Calculated properties

Formula	Symmetry	Case	Theory	Remark	Result
NbB$_2$ (niobium diboride)	P6/mmm	hydrogen diffusing interstitially, quantum tunneling not included, direction of highest diffusivity, lying in the (001) plane, H$_2$ pressure of 1 bar, extrapolated from the dilute limit neglecting compound formation	RPBE + harmonic transition-state theory on rescaled r²SCAN geometries and vibrations	not checked against measurements; the real crystal is probably full of vacancies, unlike this ideal one	log₁₀[Φ/(atoms m⁻¹ s⁻¹)] at 100 °C -19.0; log₁₀[Φ/(atoms m⁻¹ s⁻¹)] at 400 °C -2.1; log₁₀[Φ/(atoms m⁻¹ s⁻¹)] at 800 °C 5.7
TiSi$_2$ (titanium disilicide)	Fddd	phosphorus diffusing interstitially, PH$_3$ and H$_2$ both at 1 bar, dilute solution assumed and compound formation excluded, fastest-direction component, along [100] with a the short axis and c the long axis, host Si pushed off its site and replaced by P in the equilibrium geometry	r²SCAN+rVV10 + harmonic transition-state theory on rescaled r²SCAN geometries and vibrations	not checked against measurements; the lowest interstitial has a host atom off its site, which may take a high barrier to reach; in the undisturbed crystal it would dissolve less, bind to vacancies more strongly and perhaps move faster; one saddle of the network is mostly a move of host atoms, with an assumed prefactor; an unconverged hop may be higher	log₁₀[Φ/(atoms m⁻¹ s⁻¹)] at 100 °C -7.8
IrAl	Pm-3m	bromine diffusing interstitially, p(Br$_2$) = 1 bar, dilute-solution approximation, compound formation neglected	r²SCAN+rVV10 + harmonic transition-state theory on rescaled r²SCAN geometries and vibrations	not checked against measurements; the real crystal is probably full of vacancies, unlike this ideal one; the small cell strains the interstitial, raising its energy; the small cell strains the saddle, raising its energy	log₁₀[Φ/(atoms m⁻¹ s⁻¹)] at 100 °C -146.3; log₁₀[Φ/(atoms m⁻¹ s⁻¹)] at 400 °C -73.4; log₁₀[Φ/(atoms m⁻¹ s⁻¹)] at 800 °C -39.5
Ta$_4$N$_3$	I4/mmm	fluorine diffusing interstitially, fastest direction, weakly anisotropic, F kicking out N, 1 bar HF / 1 bar H$_2$, dilute-solution limit without compound formation	PBEsol + harmonic transition-state theory on rescaled r²SCAN geometries and vibrations	not checked against measurements	log₁₀[Φ/(atoms m⁻¹ s⁻¹)] at 100 °C -58.1; log₁₀[Φ/(atoms m⁻¹ s⁻¹)] at 400 °C -24.2; log₁₀[Φ/(atoms m⁻¹ s⁻¹)] at 800 °C -8.5
CoSi	P213	P migration by the interstitial mechanism, at rest P takes a site of Si and pushes that atom out, under 1 bar each of PH3 and H2, as if the solution stayed dilute and no compound formed	r²SCAN + harmonic transition-state theory	not checked against measurements; one hop wasn't confirmed by a DFT saddle, so a barrier may be higher; reaching this path from the most stable site may cost more	log₁₀[Φ/(atoms m⁻¹ s⁻¹)] at 100 °C -67.7; log₁₀[Φ/(atoms m⁻¹ s⁻¹)] at 400 °C -27.4; log₁₀[Φ/(atoms m⁻¹ s⁻¹)] at 800 °C -8.6
Pd (palladium)	Fm-3m	bromine diffusing interstitially, p(Br$_2$) = 1 bar, dilute-solution approximation, compound formation neglected	RPBE + harmonic transition-state theory on rescaled r²SCAN geometries and vibrations	not checked against measurements; run without spin, though r2SCAN would give the crystal moments; the small cell strains the interstitial, raising its energy; the small cell strains the saddle, raising its energy; the barrier differs much at the rougher settings that chose the path	log₁₀[Φ/(atoms m⁻¹ s⁻¹)] at 100 °C -42.3; log₁₀[Φ/(atoms m⁻¹ s⁻¹)] at 400 °C -15.4; log₁₀[Φ/(atoms m⁻¹ s⁻¹)] at 800 °C -2.9
Mo2C	Pbcn	O migration by the interstitial mechanism, in the fastest direction, along [001], under 1 bar each of H2O and H2, as if the solution stayed dilute and no compound formed	r²SCAN+rVV10 + harmonic transition-state theory on rescaled r²SCAN geometries and vibrations	not checked against measurements; the lowest interstitial has a host atom off its site, which may take a high barrier to reach; in the undisturbed crystal it would dissolve less, bind to vacancies more strongly and perhaps move faster; reaching this path from the most stable site may cost more	log₁₀[Φ/(atoms m⁻¹ s⁻¹)] at 100 °C -15.2; log₁₀[Φ/(atoms m⁻¹ s⁻¹)] at 400 °C 0.4; log₁₀[Φ/(atoms m⁻¹ s⁻¹)] at 800 °C 7.8
TiTaN2	I41/amd	F migration by the interstitial mechanism, in the fastest direction, nearly isotropic, under 1 bar of F2, as if the solution stayed dilute and no compound formed	r²SCAN+rVV10 + harmonic transition-state theory on rescaled r²SCAN geometries and vibrations	not checked against measurements; the real crystal is probably full of vacancies, unlike this ideal one	log₁₀[Φ/(atoms m⁻¹ s⁻¹)] at 100 °C -11.7; log₁₀[Φ/(atoms m⁻¹ s⁻¹)] at 400 °C 1.6; log₁₀[Φ/(atoms m⁻¹ s⁻¹)] at 800 °C 7.8
TaB2	P6/mmm	Cl migration by the interstitial mechanism, in the fastest direction, nearly isotropic, under 1 bar each of HCl and H2, as if the solution stayed dilute and no compound formed	RPBE + harmonic transition-state theory on rescaled r²SCAN geometries and vibrations	not checked against measurements; the real crystal is probably full of vacancies, unlike this ideal one; the small cell strains the interstitial, raising its energy; the small cell strains the saddle, raising its energy	log₁₀[Φ/(atoms m⁻¹ s⁻¹)] at 100 °C -156.7; log₁₀[Φ/(atoms m⁻¹ s⁻¹)] at 400 °C -79.5; log₁₀[Φ/(atoms m⁻¹ s⁻¹)] at 800 °C -43.6
Ru$_2$Al$_3$	I4/mmm	carbon diffusing interstitially, parallel to [001], where diffusion is fastest, CH$_4$ and H$_2$ partial pressures of 1 bar each, dilute-solution approximation, ignoring compound formation	r²SCAN + harmonic transition-state theory	not checked against measurements	log₁₀[Φ/(atoms m⁻¹ s⁻¹)] at 100 °C -34.6; log₁₀[Φ/(atoms m⁻¹ s⁻¹)] at 400 °C -6.7; log₁₀[Φ/(atoms m⁻¹ s⁻¹)] at 800 °C 6.6
V$_2$N (divanadium nitride)	P-31m	oxygen diffusing interstitially, in the (001) plane, along the fastest direction, H$_2$O and H$_2$ at 1 bar each, hypothetical dilute solid solution with no compound phases	r²SCAN + harmonic transition-state theory	not checked against measurements; one saddle of the network is mostly a move of host atoms, with an assumed prefactor; beyond the dilute limit, so only a formal value	log₁₀[Φ/(atoms m⁻¹ s⁻¹)] at 100 °C -0.2; log₁₀[Φ/(atoms m⁻¹ s⁻¹)] at 400 °C 8.7; log₁₀[Φ/(atoms m⁻¹ s⁻¹)] at 800 °C 13.0
ZrB$_2$ (zirconium boride)	P6/mmm	fluorine diffusing interstitially, (001) in-plane, fastest direction overall, F$_2$ gas at 1 bar, extrapolated from infinite dilution assuming no compound forms	r²SCAN + harmonic transition-state theory	not checked against measurements	log₁₀[Φ/(atoms m⁻¹ s⁻¹)] at 100 °C -36.2; log₁₀[Φ/(atoms m⁻¹ s⁻¹)] at 400 °C -12.2; log₁₀[Φ/(atoms m⁻¹ s⁻¹)] at 800 °C -1.0
TaN (tantalum(III) nitride)	P-62m	argon diffusing interstitially, Ar replacing and ejecting N, along [001], the fastest direction, Ar pressure 1 bar, assuming the solution stays dilute and no compound forms	r²SCAN + harmonic transition-state theory	not checked against measurements; the small cell strains the interstitial, raising its energy; the small cell strains the saddle, raising its energy; one saddle of the network is mostly a move of host atoms, with an assumed prefactor; a lower path may have been missed	log₁₀[Φ/(atoms m⁻¹ s⁻¹)] at 100 °C -209.5; log₁₀[Φ/(atoms m⁻¹ s⁻¹)] at 400 °C -109.2; log₁₀[Φ/(atoms m⁻¹ s⁻¹)] at 800 °C -62.6
HfN (hafnium(III) nitride)	Fm-3m	iodine diffusing interstitially, resting configuration: I substitutes for N and expels it, in I2 gas at 1 bar, ideal dilute solution without compound formation	PBEsol + harmonic transition-state theory on rescaled r²SCAN geometries and vibrations	not checked against measurements; the lowest interstitial has a host atom off its site, which may take a high barrier to reach; the small cell strains the interstitial, raising its energy; the small cell strains the saddle, raising its energy; a lower path may have been missed; reaching this path from the most stable site may cost more	log₁₀[Φ/(atoms m⁻¹ s⁻¹)] at 100 °C -218.3; log₁₀[Φ/(atoms m⁻¹ s⁻¹)] at 400 °C -113.2; log₁₀[Φ/(atoms m⁻¹ s⁻¹)] at 800 °C -64.3
NbC (columbium carbide)	Fm-3m	fluorine diffusing interstitially, F replacing C at rest, the C atom kicked out, gas reference HF and H$_2$ at 1 bar each, dilute, no compounds formed	r²SCAN+rVV10 + harmonic transition-state theory on rescaled r²SCAN geometries and vibrations	not checked against measurements; the defect's cell may have distorted, which slightly raises its energy; one saddle of the network is mostly a move of host atoms, with an assumed prefactor	log₁₀[Φ/(atoms m⁻¹ s⁻¹)] at 100 °C -64.9; log₁₀[Φ/(atoms m⁻¹ s⁻¹)] at 400 °C -28.2; log₁₀[Φ/(atoms m⁻¹ s⁻¹)] at 800 °C -11.1
TaC	Fm-3m	P migration by the interstitial mechanism, at rest P takes a site of C and pushes that atom out, under 1 bar each of PH3 and H2, as if the solution stayed dilute and no compound formed	RPBE + harmonic transition-state theory on rescaled r²SCAN geometries and vibrations	not checked against measurements; the small cell strains the interstitial, raising its energy; the small cell strains the saddle, raising its energy; reaching this path from the most stable site may cost more	log₁₀[Φ/(atoms m⁻¹ s⁻¹)] at 100 °C -107.3; log₁₀[Φ/(atoms m⁻¹ s⁻¹)] at 400 °C -49.3; log₁₀[Φ/(atoms m⁻¹ s⁻¹)] at 800 °C -22.3